compound, symmetry, method, "E_mix (ref. LiS and NaS, both I4/mmm) [meV atom⁻¹]"
ordered Na0.75Li0.25S, C222, vdW-DF3-opt1, 11.85